PBE+D3 gives Laves phase RbBi$_2$ (fixed CsBi$_2$ cell) (remark: doubtful) a density of states within about 0.2 eV of the Fermi level of 0.675 states/eV per atom. DFT (PBEsol) predicts that trigonal CuZnSSe [#156] has a density of states within about 0.2 eV of the Fermi level of 0.480 states/eV per atom and a mean Fermi velocity of 3.905 10⁵ m/s.